V_O + 2 F near the a-HfO₂/a-In₂O₃ interface (2.4 Å into the amorphous In2O3 from interface 1) was studied in HISS (remark: one site in one model; shallow levels aren't counted), where its stable charge across the gap of amorphous In2O3 equals 0.00 e.